First-principles data

PBEsol ΔSCF on r²SCAN+rVV10 geometries predicts that a surface Pd atom (bonded to 9 Pd, and to O of the adsorbate; 0.1 Å above the adsorbate-free surface's top heavy atom) beside intact adsorbed MoO2Cl2 on clean Pd(111) surface (at a coverage of 0.95/nm²) (remark: its lab check passed, but had no case like this; at best metastable, as a reacted form is lower) has a Pd 3d5/2 binding energy (referenced to the Fermi level, calibrated to one measured line) of 334.99 eV and a Pd 3d5/2 binding energy shift relative to the substrate peak of -0.10 eV.